{"formula": "SeO2", "sg": "Pmc21", "case": "Ga substituting for Se (site 2 of 2), 1 in 8", "xc": "rVV10", "a [Å]": 5.279, "b [Å]": 4.745, "unit cell dimension c [Å]": 6.782, "mean distance between the dopant and its 3 nearest neighbours [Å]": 1.907, "lattice volume change on a per-atom basis [%]": -3.578}
{"formula": "Cu₂MnS₄Si", "sg": "No. 121", "xc": "HSE06", "a [Å]": 5.391, "unit cell dimension c [Å]": 10.36, "mass density [g/cm^3]": 3.731, "average distance from each atom to its closest neighbor [Å]": 2.225, "average distance from Cu to its 4 nearest neighbors [Å]": 2.323, "experiment": "Cu2MnS4Si (orthorhombic, Pmn21): density 3.8 g/cm³"}
{"formula": "Mn₂O₈Sn₃", "sg": "No. 12", "xc": "HSE06", "a [Å]": 10.35, "b [Å]": 6.201, "unit cell dimension c [Å]": 5.374, "mass density [g/cm^3]": 5.855, "average distance from each atom to its closest neighbor [Å]": 2.052, "β angle of the conventional unit cell [°]": 102.2}
{"formula": "ilmenite NiO₃Ti", "sg": "No. 148", "case": "point defect Mo_{Ti}, site fraction 1/8", "xc": "r²SCAN", "remark": "not the ground state; doubtful", "a [Å]": 5.030, "unit cell dimension c [Å]": 13.78, "mean distance between the dopant and its 6 nearest neighbours [Å]": 2.015, "lattice volume change on a per-atom basis [%]": 0.611}
{"formula": "Al₃As₂GaP₂", "sg": "No. 115", "xc": "r²SCAN", "a [Å]": 3.939, "unit cell dimension c [Å]": 11.13}
{"formula": "O₆V₂W", "sg": "No. 136", "case": "point defect Mn_{W}, site fraction 1/4", "xc": "r²SCAN", "a [Å]": 4.592, "unit cell dimension c [Å]": 8.846, "mean distance between the dopant and its 6 nearest neighbours [Å]": 2.042, "lattice volume change on a per-atom basis [%]": -1.445}
{"formula": "PdRh₂Sb", "sg": "No. 139", "case": "point defect Ni_{Rh}, site fraction 1/16", "xc": "r²SCAN", "a [Å]": 4.149, "unit cell dimension c [Å]": 7.135, "mean distance between the dopant and its 12 nearest neighbours [Å]": 2.766, "lattice volume change on a per-atom basis [%]": -0.523}
{"formula": "Ba2SrV2O8", "sg": "R-3m", "xc": "HSE06", "a [Å]": 5.762, "unit cell dimension c [Å]": 20.96}
{"formula": "As₂In₈P₃Sb₃", "sg": "No. 8", "case": "point defect S_{P} (site 1 of 3), site fraction 1/9", "xc": "r²SCAN", "a [Å]": 7.636, "b [Å]": 4.408, "unit cell dimension c [Å]": 28.71, "mean distance between the dopant and its 4 nearest neighbours [Å]": 2.718, "lattice volume change on a per-atom basis [%]": 0.694}
{"formula": "Sn₃Ti₅", "sg": "No. 193", "xc": "r²SCAN", "a [Å]": 8.040, "unit cell dimension c [Å]": 5.426, "experiment": "a = 8.05, c = 5.45 Å (D8_8)"}
{"formula": "Sr2ScNbO6", "sg": "C2/m", "case": "F substituting for O (5-fold site), 1 in 24", "xc": "r²SCAN", "a [Å]": 9.883, "b [Å]": 5.701, "unit cell dimension c [Å]": 5.732, "mean distance between the dopant and its 2 nearest neighbours [Å]": 2.190, "lattice volume change on a per-atom basis [%]": 0.585}
{"formula": "Cd4ZnSe2Te3", "sg": "C2", "case": "As substituting for Te (site 3 of 3), 1 in 9", "xc": "r²SCAN", "a [Å]": 6.225, "b [Å]": 31.71, "unit cell dimension c [Å]": 4.412, "mean distance between the dopant and its 4 nearest neighbours [Å]": 2.512, "lattice volume change on a per-atom basis [%]": -1.644}
{"formula": "IrSnU", "sg": "No. 189", "case": "point defect Fe_{Ir} (next to 6 Sn and 3 U), x_Fe = 11.1%", "xc": "PBEsol", "a [Å]": 7.238, "unit cell dimension c [Å]": 4.001, "mean distance between the dopant and its 9 nearest neighbours [Å]": 2.760, "lattice volume change on a per-atom basis [%]": -1.131}
{"formula": "Hf₄N₈Zr₃", "sg": "No. 12", "xc": "r²SCAN", "a [Å]": 9.051, "b [Å]": 9.056, "unit cell dimension c [Å]": 6.401}
{"formula": "AsPSnZn", "sg": "No. 24", "case": "point defect Cd_{Zn}, site fraction 1/8", "xc": "r²SCAN", "a [Å]": 5.775, "b [Å]": 5.804, "unit cell dimension c [Å]": 11.59, "mean distance between the dopant and its 4 nearest neighbours [Å]": 2.572, "lattice volume change on a per-atom basis [%]": 1.513}
{"formula": "La3Al4Ge2", "sg": "C2/m", "case": "Zn substituting for Ge, 1 in 6", "xc": "r²SCAN", "a [Å]": 11.71, "b [Å]": 4.346, "unit cell dimension c [Å]": 8.770, "mean distance between the dopant and its 3 nearest neighbours [Å]": 2.464, "lattice volume change on a per-atom basis [%]": 0.743}